Relaxed structures from a DFT study of these cases:
- an N dangling bond (backed by two Ga and one Al) with Se in place of the N near the interface of Si3N4 on the polar faces of Al0.25Ga0.75N
- an N dangling bond (backed by two Ga and one Al) near the interface of Si3N4 on the polar faces of Al0.25Ga0.75N

They can include metastable forms and reference structures, such as a clean host or a free molecule. Learned potentials proposed many of the starting structures, and made any amorphous part.

A periodic cell (Al20Ga55H20N145SeSi50, charge +2), relaxed in r2SCAN:
291
Lattice="11.4786 0 0 -0.4415 11.4701 0 -0.3003 -0.2072 23.7841" pbc="T T T"
H 7.201 10.389 0.01
Se 5.207 8.05 0.213
N 10.2 1.212 0.461
N 0.051 6.625 0.529
N 9.175 4.401 0.677
N 6.995 1.957 0.768
N 3.826 2.722 0.828
N 0.731 3.514 0.837
N 6.107 4.966 0.759
N 10.546 9.692 0.818
N 4.278 11.138 0.776
N 8.372 7.361 0.919
N 2.048 8.913 0.856
N 1.622 0.43 0.972
N 3.041 5.752 1.016
N 7.491 10.452 0.977
Ga 8.731 2.509 1.25
Ga 10.133 7.84 1.33
Al 9.254 10.995 1.313
Ga 6.534 0.272 1.445
Al 0.377 1.693 1.366
Ga 5.7 3.156 1.404
Ga 10.939 4.877 1.404
Ga 7.856 5.626 1.425
Ga 1.766 7.061 1.399
Al 0.798 10.196 1.443
Ga 3.352 0.922 1.453
Ga 2.531 4.031 1.485
Al 4.748 6.112 1.473
Ga 7.123 8.619 1.511
Ga 3.805 9.414 1.506
N 8.785 2.511 3.25
N 9.222 10.939 3.226
N 0.349 1.754 3.275
N 10.962 4.846 3.313
N 10.122 7.852 3.308
N 0.853 10.089 3.338
N 6.52 0.206 3.377
N 3.479 0.957 3.39
N 5.657 3.308 3.357
N 2.567 4.045 3.421
N 7.819 5.533 3.368
N 4.814 6.304 3.361
N 1.736 7.11 3.38
N 6.94 8.616 3.423
N 3.88 9.328 3.414
Ga 1.676 0.452 3.944
Ga 10.087 1.238 3.949
Ga 6.997 2.01 3.944
Al 3.031 5.82 3.943
Ga 8.334 7.335 3.946
Ga 10.537 9.652 3.942
Ga 3.904 2.749 4.005
Ga 0.788 3.516 3.983
Ga 9.194 4.286 3.951
Al 6.096 5.042 3.979
Ga -0.039 6.607 4.004
Al 5.212 8.077 3.976
Al 2.125 8.86 4.008
Ga 7.448 10.429 3.965
Ga 4.338 11.147 4.043
N 1.69 0.461 5.906
N 10.093 1.226 5.898
N 6.985 1.956 5.908
N 3.892 2.748 5.941
N 0.771 3.541 5.931
N 9.251 4.296 5.902
N 6.102 5.038 5.861
N 2.994 5.84 5.857
N 8.332 7.358 5.895
N 5.185 8.125 5.865
N 2.159 8.85 5.903
N 10.533 9.654 5.89
N 7.418 10.452 5.915
N -0.032 6.555 5.95
N 4.364 11.128 5.988
Al 6.546 0.209 6.532
Ga 8.76 2.499 6.517
Ga 5.669 3.257 6.541
Ga 2.566 4.048 6.533
Al 10.977 4.8 6.528
Ga 7.873 5.559 6.489
Ga 4.774 6.321 6.513
Al 1.717 7.093 6.5
Ga 10.104 7.872 6.526
Ga 6.972 8.635 6.489
Al 3.893 9.359 6.519
Ga 9.205 10.915 6.544
Ga 3.45 0.961 6.574
Ga 0.379 1.735 6.57
Ga 0.827 10.144 6.558
N 6.535 0.211 8.436
N 10.99 4.788 8.425
N 7.826 5.552 8.429
N 1.725 7.093 8.389
N 6.943 8.621 8.438
N 3.922 9.325 8.412
N 3.421 1 8.536
N 0.417 1.698 8.541
N 8.757 2.5 8.46
N 5.63 3.281 8.499
N 2.61 4.004 8.494
N 4.826 6.314 8.476
N 10.104 7.908 8.472
N 0.847 10.191 8.532
N 9.211 10.914 8.495
Ga 9.196 4.31 9.026
Al 6.108 5.032 9.043
Ga -0.043 6.602 9.024
Ga 8.312 7.358 9.007
Al 5.223 8.088 9.024
Ga 10.086 1.233 9.113
Ga 6.982 1.993 9.089
Al 3.898 2.754 9.104
Ga 0.838 3.515 9.134
Ga 3.021 5.813 9.087
Ga 2.154 8.855 9.109
Ga 7.428 10.401 9.073
Ga 4.309 11.129 9.059
Al 1.718 0.453 9.176
Ga 10.556 9.689 9.182
N 6.13 5.002 10.943
N 8.343 7.38 10.921
N 5.212 8.084 10.916
N 3.903 2.763 11.014
N 9.192 4.311 10.954
N 2.969 5.838 11.046
N -0.018 6.641 10.952
N 7.435 10.405 11.038
N 4.263 11.045 11.005
N 1.694 0.458 11.114
N 10.071 1.295 11.06
N 7.039 1.974 11.066
N 0.819 3.497 11.143
N 2.179 8.802 11.083
N 10.559 9.752 11.208
Ga 10.962 4.867 11.52
Ga 4.789 6.272 11.543
Ga 6.471 0.157 11.573
Al 8.786 2.576 11.577
Ga 5.678 3.229 11.615
Ga 7.863 5.62 11.57
Ga 10.097 7.901 11.591
Ga 6.985 8.596 11.555
Al 3.928 9.264 11.597
Ga 3.488 0.963 11.705
Al 0.35 1.709 11.662
Al 1.667 7.069 11.668
Ga 9.133 11.022 11.744
Ga 2.605 4.054 11.762
Ga 0.939 10.114 11.853
H 0.225 1.531 13.246
H 3.812 1.146 13.3
N 6.099 -0.022 13.407
N 8.929 2.947 13.388
N 10.781 5.203 13.453
N 8.064 5.777 13.497
N 5.01 6.106 13.455
N 9.987 7.811 13.493
N 6.974 8.288 13.451
N 1.398 7.133 13.554
N 4.053 8.685 13.557
N 5.58 3.14 13.731
N 2.97 4.282 13.677
N 9.023 -0.006 13.8
N 1.563 9.814 13.815
H 6.559 3.374 13.939
H -0.032 4.532 13.864
Si 9.137 4.565 13.934
H 4.257 9.623 13.944
Si 8.388 7.422 14.006
Si 5.487 7.628 14.042
Si -0.221 6.835 14.116
Si 4.594 4.648 14.222
H 0.442 2.666 14.293
Si 2.383 8.338 14.311
H 9.324 10.968 14.345
Si 5.59 1.322 14.402
Si 6.96 11.172 14.472
Si 8.831 1.715 14.557
N 0.542 3.402 15.009
N 7.245 1.372 15.124
Si 2.147 3.933 15.142
Si 0.884 10.594 15.104
N 1.518 0.8 15.361
N 10.661 10.645 15.533
N 9.191 4.33 15.607
N 3.338 2.766 15.712
N 8.462 7.861 15.715
N 4.648 0.474 15.752
N 10.084 1.842 15.768
N 5.686 7.651 15.755
N 6.581 10.173 15.783
N -0.385 6.8 15.873
Si 10.601 3.464 16.031
N 4.724 4.839 15.951
N 2.808 8.043 16.009
Si -0.114 0.809 16.125
Si 3.016 1.177 16.115
H 9.033 5.13 16.204
N 1.952 5.279 16.258
Si 7.032 8.587 16.293
N 1.279 10.024 16.747
Si 4.546 3.354 16.838
Si 9.802 7.591 16.751
Si 4.373 7.93 16.75
Si 5.27 10.875 16.763
H 6.419 2.058 16.902
Si 0.489 5.765 17.013
Si 3.453 5.407 17.06
Si -0.37 10.202 17.152
N 4.233 9.587 17.366
N 11.072 4.219 17.471
Si 2.501 9.17 17.456
N 5.684 2.344 17.558
H 6.809 6.046 17.683
N 2.574 1.365 17.763
N 10.301 8.919 17.801
N -0.143 0.321 17.858
N 6.852 0.117 18.024
N 3.492 4.007 18.043
N 9.398 6.447 17.954
N 4.064 6.71 17.959
N 7.079 8.767 18.008
H 1.935 0.664 18.116
H 8.76 2.142 18.49
N 0.603 6.756 18.454
Si 7.924 5.984 18.639
Si 7.381 10.362 18.725
Si 2.667 2.734 18.783
Si 10.065 3.891 18.908
Si 5.905 1.269 18.997
N 9.649 2.211 18.98
N 8.363 4.428 19.191
Si 10.565 6.529 19.238
N 2.112 8.853 19.19
Si 10.367 0.693 19.277
N 8.983 10.679 19.369
Si 10.114 9.307 19.497
Si 6.501 8.131 19.57
Si 4.287 6.279 19.683
N 4.97 -0.077 19.785
N 1.31 3.035 19.826
Si 1.614 7.272 19.802
N 3.833 2.291 19.934
N 10.941 4.987 19.933
N 5.435 4.894 19.988
N 2.573 5.862 20.125
N 7.486 6.854 20.102
N 4.897 7.939 20.128
N 6.402 2.465 20.204
N 9.88 7.789 20.19
N 6.677 9.751 20.177
N 2.137 0.327 20.34
Si 7.127 4.019 20.288
Si 1.717 10.072 20.43
Si 1.143 4.66 20.475
N -0.026 9.888 20.459
Si 3.771 0.74 20.63
Si 4.896 3.37 20.59
Si 4.765 9.747 20.655
Si 1.127 1.599 20.906
N 10.991 0.937 20.995
H -0.384 10.711 20.965
Si 8.687 7.297 21.304
N 0.708 7.369 21.409
H 0.174 8.239 21.376
N 3.135 9.895 21.527
Si 7.209 10.202 21.754
N 8.368 0.327 22.012
N 7.375 4.265 22.021
N 4.507 3.638 22.247
N 0.791 4.832 22.186
N 9.558 6.016 22.196
N 8.15 8.745 22.172
N 5.527 10.259 22.223
N 4.054 0.959 22.306
H 5.551 6.059 22.316
H 7.584 0.868 22.405
Si 9.826 1.275 22.38
N 1.663 2.293 22.396
N 10.127 3.045 22.366
Si -0.145 6.244 22.509
Si 8.964 4.387 22.698
Si 5.797 4.701 22.793
Si 4.029 10.863 22.813
Si 3.419 2.421 22.892
Si 0.371 3.353 22.899
H 8.161 8.481 23.159
H 1.846 8.684 23.622
H 10.289 9.488 23.579

A periodic cell (Al20Ga55H20N145SeSi50, charge +2), relaxed in r2SCAN:
291
Lattice="11.4786 0 0 -0.4415 11.4701 0 -0.3003 -0.2072 23.7841" pbc="T T T"
H 7.313 10.35 0.011
Se 5.22 8.054 0.212
N 10.197 1.21 0.467
N 0.047 6.626 0.538
N 9.175 4.399 0.672
N 6.992 1.963 0.773
N 3.822 2.721 0.825
N 0.729 3.512 0.835
N 6.103 4.964 0.758
N 2.052 8.91 0.848
N 10.542 9.688 0.82
N 4.277 11.138 0.771
N 8.357 7.345 0.926
N 1.62 0.43 0.964
N 3.041 5.751 1.002
N 7.496 10.463 0.998
Ga 8.737 2.495 1.242
Ga 10.168 7.856 1.344
Al 9.259 10.992 1.321
Ga 6.532 0.27 1.427
Ga 3.349 0.92 1.446
Al 0.376 1.691 1.363
Ga 5.689 3.149 1.404
Ga 10.941 4.871 1.403
Ga 1.77 7.057 1.394
Al 0.797 10.196 1.424
Ga 2.528 4.035 1.481
Ga 7.839 5.559 1.45
Al 4.74 6.112 1.47
Ga 7.094 8.663 1.525
Ga 3.803 9.418 1.5
N 8.783 2.511 3.248
N 9.225 10.938 3.236
N 0.349 1.753 3.273
N 10.959 4.843 3.312
N 10.105 7.843 3.298
N 0.85 10.083 3.326
N 6.52 0.202 3.369
N 3.478 0.955 3.385
N 5.655 3.309 3.356
N 2.565 4.044 3.418
N 7.819 5.539 3.368
N 4.813 6.304 3.359
N 1.731 7.109 3.376
N 6.948 8.609 3.421
N 3.881 9.325 3.409
Ga 1.674 0.447 3.936
Ga 6.996 2.006 3.939
Al 3.027 5.819 3.94
Ga 10.537 9.65 3.941
Ga 10.088 1.239 3.951
Ga 3.9 2.747 4.002
Ga 0.788 3.512 3.982
Ga 9.197 4.28 3.955
Al 6.09 5.041 3.981
Ga -0.042 6.604 4.002
Ga 8.331 7.335 3.973
Al 5.21 8.074 3.975
Al 2.123 8.858 4.003
Ga 7.45 10.434 3.968
Ga 4.339 11.148 4.038
N 1.688 0.458 5.9
N 10.092 1.225 5.898
N 6.984 1.954 5.904
N 3.89 2.747 5.938
N 0.769 3.54 5.929
N 9.248 4.296 5.902
N 6.101 5.037 5.86
N 2.992 5.839 5.854
N -0.035 6.554 5.946
N 8.33 7.356 5.906
N 5.186 8.124 5.863
N 2.158 8.849 5.898
N 10.532 9.649 5.887
N 7.417 10.45 5.915
N 4.363 11.126 5.984
Al 6.543 0.208 6.531
Ga 8.757 2.496 6.517
Ga 5.666 3.254 6.539
Ga 2.564 4.047 6.531
Al 10.976 4.799 6.528
Ga 7.87 5.554 6.496
Ga 4.771 6.32 6.513
Al 1.716 7.092 6.497
Ga 10.107 7.871 6.532
Ga 6.968 8.637 6.495
Al 3.891 9.359 6.516
Ga 9.205 10.913 6.543
Ga 3.448 0.959 6.57
Ga 0.378 1.733 6.568
Ga 0.827 10.143 6.556
N 6.534 0.211 8.434
N 10.989 4.787 8.423
N 7.824 5.551 8.431
N 1.723 7.092 8.386
N 6.941 8.62 8.44
N 3.921 9.324 8.408
N 3.42 0.998 8.532
N 0.415 1.697 8.537
N 8.755 2.499 8.458
N 5.628 3.28 8.497
N 2.608 4.003 8.492
N 4.824 6.313 8.474
N 10.103 7.907 8.473
N 0.845 10.189 8.528
N 9.21 10.912 8.493
Ga 9.195 4.308 9.027
Al 6.105 5.03 9.044
Ga -0.043 6.6 9.025
Ga 8.311 7.357 9.008
Al 5.22 8.087 9.024
Ga 10.085 1.232 9.111
Ga 6.98 1.992 9.088
Al 3.896 2.752 9.102
Ga 0.837 3.514 9.133
Ga 3.019 5.812 9.086
Ga 2.152 8.854 9.108
Ga 7.426 10.402 9.074
Ga 4.307 11.129 9.058
Al 1.716 0.451 9.174
Ga 10.556 9.689 9.183
N 6.128 5 10.943
N 8.341 7.379 10.921
N 5.21 8.083 10.915
N 3.901 2.761 11.011
N 9.191 4.311 10.953
N 2.967 5.837 11.044
N -0.019 6.64 10.951
N 7.433 10.405 11.038
N 4.261 11.044 11.004
N 1.691 0.455 11.109
N 10.069 1.295 11.058
N 7.038 1.975 11.064
N 0.818 3.496 11.14
N 2.178 8.801 11.08
N 10.557 9.752 11.207
Ga 10.961 4.866 11.52
Ga 4.787 6.272 11.543
Ga 6.468 0.158 11.572
Al 8.784 2.576 11.576
Ga 5.675 3.228 11.614
Ga 7.861 5.619 11.57
Ga 10.095 7.899 11.591
Ga 6.983 8.596 11.554
Al 3.926 9.264 11.597
Ga 3.483 0.961 11.706
Al 0.349 1.708 11.66
Al 1.666 7.068 11.667
Ga 9.131 11.022 11.744
Ga 2.604 4.053 11.761
Ga 0.938 10.113 11.852
H 0.224 1.529 13.243
H 3.79 1.142 13.296
N 6.099 -0.012 13.407
N 8.929 2.948 13.386
N 6.973 8.288 13.449
N 10.78 5.203 13.451
N 8.063 5.776 13.496
N 5.008 6.108 13.453
N 9.986 7.81 13.49
N 1.397 7.133 13.552
N 4.052 8.687 13.556
N 5.58 3.141 13.732
N 2.97 4.278 13.674
N 9.024 -0.006 13.797
N 1.563 9.815 13.812
H 6.56 3.378 13.937
H -0.033 4.532 13.863
Si 9.137 4.565 13.933
H 4.255 9.625 13.944
Si 8.387 7.421 14.005
Si 5.485 7.629 14.041
Si -0.222 6.835 14.115
Si 4.592 4.65 14.22
H 0.443 2.666 14.29
Si 2.381 8.339 14.309
H 9.325 10.968 14.344
Si 5.601 1.329 14.408
Si 6.962 11.173 14.47
Si 8.835 1.716 14.555
N 0.542 3.403 15.005
N 7.251 1.374 15.127
Si 2.147 3.933 15.138
Si 0.884 10.596 15.101
N 1.52 0.802 15.36
N 10.661 10.649 15.528
N 9.191 4.33 15.605
N 3.335 2.77 15.716
N 8.462 7.859 15.712
N 4.651 0.482 15.752
N 10.087 1.843 15.765
N 5.685 7.652 15.754
N 6.579 10.173 15.778
N 4.722 4.841 15.949
N -0.385 6.799 15.87
Si 10.602 3.465 16.029
N 2.808 8.044 16.007
Si -0.112 0.81 16.125
Si 3.015 1.179 16.116
H 9.029 5.127 16.206
N 1.952 5.278 16.256
Si 7.033 8.588 16.292
Si 9.801 7.59 16.75
Si 4.374 7.932 16.75
N 1.276 10.021 16.743
Si 4.546 3.357 16.835
Si 5.271 10.877 16.76
H 6.425 2.069 16.905
Si 0.488 5.764 17.011
Si 3.452 5.412 17.057
Si -0.374 10.203 17.148
N 4.23 9.591 17.361
N 11.074 4.217 17.468
Si 2.496 9.169 17.453
N 5.686 2.35 17.557
H 6.812 6.05 17.693
N 2.58 1.363 17.766
N 10.295 8.921 17.795
N -0.142 0.322 17.855
N 6.851 0.122 18.014
N 3.491 4.008 18.042
N 9.401 6.444 17.951
N 4.061 6.713 17.957
N 7.078 8.77 18.003
H 1.949 0.658 18.123
N 0.605 6.754 18.448
H 8.758 2.143 18.483
Si 7.929 5.993 18.649
Si 7.372 10.364 18.724
Si 2.661 2.735 18.784
Si 10.066 3.889 18.907
Si 5.91 1.27 18.992
N 9.646 2.211 18.975
N 8.363 4.43 19.19
Si 10.568 6.519 19.235
N 2.11 8.852 19.185
Si 10.362 0.691 19.274
N 8.977 10.679 19.353
Si 10.106 9.308 19.493
Si 6.505 8.136 19.573
Si 4.284 6.29 19.683
N 4.971 -0.061 19.782
N 1.3 3.034 19.822
Si 1.61 7.272 19.795
N 3.817 2.303 19.947
N 10.939 4.983 19.933
N 5.433 4.901 19.988
N 2.571 5.864 20.128
N 7.506 6.872 20.104
N 4.899 7.935 20.127
N 6.395 2.474 20.196
N 9.894 7.782 20.179
N 6.643 9.765 20.165
N 2.136 0.328 20.338
Si 7.128 4.027 20.285
Si 1.718 10.072 20.426
Si 1.135 4.659 20.476
N -0.028 9.89 20.451
Si 3.768 0.746 20.631
Si 4.891 3.376 20.589
Si 4.788 9.759 20.654
Si 1.122 1.598 20.902
N 10.988 0.936 20.991
H -0.392 10.698 20.975
Si 8.689 7.385 21.339
N 0.693 7.369 21.405
H 0.168 8.244 21.376
N 3.141 9.901 21.517
Si 7.266 10.13 21.76
N 8.373 0.311 21.998
N 7.372 4.263 22.02
N 4.508 3.638 22.248
N 0.782 4.834 22.188
N 9.545 6.03 22.213
N 8.202 8.772 22.172
N 5.54 10.251 22.224
N 4.058 0.959 22.306
H 5.557 6.058 22.322
H 7.572 0.844 22.357
Si 9.812 1.265 22.37
N 1.661 2.295 22.392
N 10.123 3.04 22.366
Si -0.165 6.243 22.508
Si 8.968 4.394 22.684
Si 5.797 4.695 22.789
Si 4.045 10.86 22.805
Si 3.415 2.419 22.888
Si 0.366 3.351 22.896
H 1.85 8.68 23.613
H 10.185 9.454 23.58
H 7.983 7.281 23.701

A periodic cell (Al20Ga55H20N145SeSi50), relaxed in r2SCAN:
291
Lattice="11.4786 0 0 -0.4415 11.4701 0 -0.3003 -0.2072 23.7841" pbc="T T T"
H 7.318 10.363 0.016
Se 5.228 8.054 0.227
N 10.199 1.213 0.476
N 0.05 6.626 0.544
N 9.177 4.402 0.678
N 6.995 1.966 0.781
N 3.823 2.722 0.83
N 0.733 3.513 0.84
N 6.107 4.966 0.765
N 10.544 9.688 0.828
N 4.283 11.139 0.775
N 8.363 7.349 0.932
N 2.054 8.909 0.855
N 1.621 0.426 0.953
N 3.05 5.751 0.971
N 7.502 10.469 1.004
Ga 8.741 2.496 1.238
Ga 10.177 7.854 1.343
Al 9.265 10.997 1.323
Ga 6.532 0.274 1.425
Ga 3.341 0.919 1.437
Al 0.39 1.685 1.36
Ga 5.688 3.151 1.401
Ga 10.947 4.872 1.401
Ga 7.839 5.561 1.449
Ga 1.789 7.044 1.385
Al 0.804 10.204 1.423
Ga 2.537 4.054 1.479
Al 4.727 6.108 1.467
Ga 7.098 8.668 1.523
Ga 3.805 9.42 1.499
N 9.227 10.94 3.241
N 0.349 1.755 3.278
N 8.786 2.513 3.254
N 10.961 4.844 3.315
N 10.107 7.843 3.302
N 0.851 10.081 3.332
N 6.522 0.202 3.373
N 3.482 0.955 3.387
N 5.656 3.311 3.36
N 2.565 4.04 3.424
N 7.822 5.541 3.372
N 4.819 6.305 3.364
N 1.732 7.11 3.381
N 6.951 8.611 3.424
N 3.883 9.326 3.413
Ga 1.677 0.448 3.927
Ga 6.996 2.008 3.935
Al 3.028 5.818 3.93
Ga 10.541 9.65 3.942
Ga 10.091 1.243 3.951
Ga 3.898 2.747 4.001
Ga 0.793 3.513 3.981
Ga 9.2 4.281 3.955
Al 6.09 5.043 3.981
Ga -0.036 6.605 4.001
Ga 8.333 7.336 3.973
Al 5.212 8.073 3.973
Al 2.124 8.855 4.002
Ga 7.452 10.436 3.969
Ga 4.339 11.149 4.037
N 1.689 0.459 5.899
N 10.093 1.226 5.902
N 6.985 1.954 5.905
N 3.893 2.746 5.94
N 0.769 3.541 5.933
N 9.25 4.297 5.905
N 6.104 5.038 5.862
N 2.994 5.84 5.853
N -0.034 6.555 5.949
N 8.331 7.358 5.909
N 5.188 8.126 5.864
N 2.16 8.85 5.9
N 10.532 9.65 5.89
N 7.418 10.451 5.919
N 4.365 11.127 5.986
Al 6.544 0.21 6.534
Ga 8.758 2.497 6.519
Ga 5.667 3.255 6.541
Ga 2.566 4.048 6.53
Al 10.978 4.8 6.531
Ga 7.871 5.555 6.499
Ga 4.772 6.32 6.513
Al 1.718 7.093 6.496
Ga 10.109 7.871 6.536
Ga 6.969 8.639 6.498
Al 3.893 9.36 6.518
Ga 9.206 10.914 6.548
Ga 3.449 0.96 6.571
Ga 0.38 1.735 6.569
Ga 0.829 10.144 6.556
N 6.534 0.213 8.436
N 10.989 4.788 8.425
N 7.825 5.552 8.434
N 1.724 7.094 8.384
N 6.941 8.623 8.443
N 3.922 9.325 8.409
N 3.42 0.998 8.531
N 0.415 1.697 8.537
N 8.755 2.5 8.46
N 5.629 3.282 8.496
N 2.609 4.004 8.489
N 4.826 6.315 8.472
N 10.103 7.909 8.476
N 0.845 10.189 8.527
N 9.209 10.912 8.498
Ga 9.196 4.311 9.035
Ga -0.041 6.601 9.031
Ga 8.312 7.358 9.017
Al 5.22 8.088 9.031
Ga 10.084 1.233 9.116
Ga 6.978 1.995 9.097
Al 3.896 2.754 9.108
Ga 0.839 3.515 9.14
Al 6.105 5.032 9.052
Ga 3.02 5.813 9.092
Ga 2.154 8.855 9.115
Ga 7.425 10.404 9.086
Ga 4.308 11.13 9.067
Al 1.716 0.451 9.177
Ga 10.557 9.691 9.194
N 6.127 5.001 10.945
N 8.341 7.38 10.924
N 5.209 8.086 10.916
N 3.901 2.763 11.006
N 9.192 4.312 10.956
N 2.964 5.841 11.038
N -0.018 6.641 10.953
N 7.429 10.409 11.046
N 4.261 11.047 11.007
N 1.685 0.453 11.101
N 10.066 1.294 11.059
N 7.037 1.98 11.067
N 0.816 3.494 11.138
N 2.179 8.805 11.082
N 10.557 9.754 11.212
Ga 10.965 4.866 11.532
Ga 6.463 0.166 11.591
Al 8.784 2.579 11.584
Ga 5.668 3.229 11.634
Ga 7.858 5.62 11.587
Ga 4.782 6.272 11.558
Ga 10.097 7.899 11.605
Ga 6.981 8.595 11.565
Al 3.927 9.266 11.61
Ga 3.475 0.967 11.715
Al 0.349 1.706 11.66
Al 1.669 7.07 11.679
Ga 2.602 4.057 11.786
Ga 9.129 11.024 11.761
Ga 0.942 10.115 11.873
H 0.223 1.508 13.237
H 3.723 1.124 13.292
N 6.092 0.009 13.421
N 8.941 2.947 13.389
N 10.791 5.203 13.457
N 8.072 5.772 13.501
N 5.006 6.113 13.453
N 9.991 7.819 13.497
N 6.978 8.284 13.451
N 1.393 7.152 13.55
N 4.057 8.695 13.557
N 5.574 3.145 13.727
N 2.95 4.281 13.657
N 9.021 -0.003 13.804
N 1.573 9.831 13.816
H 6.547 3.395 13.943
H -0.019 4.536 13.876
Si 9.145 4.567 13.939
Si 8.394 7.417 14.009
Si 5.488 7.621 14.045
H 4.26 9.629 13.952
Si -0.215 6.843 14.119
Si 4.553 4.66 14.212
H 0.442 2.652 14.297
Si 2.382 8.344 14.318
Si 5.602 1.344 14.447
H 9.32 10.971 14.357
Si 6.955 11.184 14.483
Si 8.838 1.723 14.568
N 0.549 3.392 15.005
N 7.258 1.385 15.143
Si 2.17 3.904 15.12
Si 0.895 10.606 15.109
N 1.524 0.808 15.372
N 10.669 10.65 15.532
N 9.2 4.322 15.607
N 3.369 2.743 15.704
N 8.464 7.859 15.715
N 4.655 0.466 15.768
N 10.094 1.839 15.77
N 5.687 7.656 15.756
N 6.585 10.176 15.785
N 4.707 4.843 15.942
N -0.385 6.797 15.871
Si 10.615 3.461 16.031
N 2.806 8.048 16.007
Si -0.101 0.81 16.135
Si 3.02 1.182 16.14
H 9.039 5.115 16.214
N 1.948 5.26 16.245
Si 7.035 8.589 16.296
Si 4.37 7.931 16.749
Si 4.536 3.352 16.835
Si 9.804 7.589 16.753
N 1.285 10.026 16.75
Si 5.267 10.866 16.775
H 6.425 2.076 16.912
Si 0.499 5.757 17.008
Si 3.441 5.402 17.052
Si -0.367 10.202 17.153
N 4.244 9.578 17.384
N 11.075 4.214 17.47
Si 2.508 9.168 17.454
N 5.698 2.373 17.569
H 6.811 6.052 17.698
N 2.585 1.362 17.785
N 10.3 8.92 17.797
N -0.145 0.32 17.86
N 9.398 6.439 17.947
N 6.859 0.125 18.021
N 3.489 4.011 18.049
N 4.053 6.707 17.954
N 7.086 8.769 18.008
H 2.03 0.624 18.192
N 0.607 6.75 18.446
H 8.755 2.142 18.491
Si 7.927 5.996 18.655
Si 7.376 10.364 18.728
Si 2.661 2.743 18.787
Si 10.065 3.891 18.909
Si 5.918 1.28 18.992
N 9.645 2.21 18.98
N 8.358 4.429 19.191
Si 10.567 6.518 19.23
N 2.107 8.854 19.191
Si 10.363 0.689 19.276
N 8.98 10.676 19.36
Si 10.113 9.301 19.5
Si 6.502 8.132 19.576
Si 4.28 6.286 19.679
N 4.968 -0.046 19.781
N 1.287 3.036 19.819
Si 1.608 7.273 19.798
N 10.928 4.984 19.938
N 3.794 2.318 19.977
N 5.432 4.902 20.003
N 2.567 5.865 20.133
N 7.5 6.869 20.108
N 4.895 7.936 20.128
N 6.393 2.472 20.216
N 9.902 7.777 20.177
N 6.642 9.764 20.167
Si 7.118 4.03 20.286
N 2.136 0.328 20.355
Si 1.721 10.073 20.434
Si 1.124 4.661 20.472
N -0.025 9.893 20.456
Si 3.769 0.754 20.637
Si 4.891 3.376 20.597
Si 4.79 9.771 20.651
Si 1.126 1.605 20.904
N 10.99 0.942 20.995
H -0.385 10.707 20.971
Si 8.693 7.389 21.328
N 0.708 7.375 21.421
H 0.167 8.24 21.378
N 3.147 9.903 21.522
Si 7.265 10.126 21.761
N 8.38 0.309 22.001
N 7.375 4.268 22.027
N 0.776 4.836 22.188
N 9.546 6.036 22.222
N 8.209 8.773 22.173
N 5.546 10.256 22.228
H 7.572 0.852 22.328
N 4.059 0.961 22.316
N 4.513 3.641 22.26
H 5.562 6.066 22.335
Si 9.816 1.268 22.367
N 1.665 2.305 22.393
N 10.122 3.042 22.376
Si -0.161 6.248 22.504
Si 8.97 4.401 22.684
Si 5.799 4.699 22.79
Si 4.052 10.862 22.803
Si 3.416 2.424 22.889
Si 0.371 3.355 22.898
H 1.85 8.682 23.619
H 10.185 9.455 23.587
H 7.993 7.286 23.705
